Compound, Symmetry, Case, Theory, Remark, Result
Hg7S5Se2, No. 160, -, Stillinger-Weber (force field), -, volume 25.9 Å³ per atom
SnPbSSe, -, two-dimensional crystal, HSEsol, doubtful, electron affinity 2.70 eV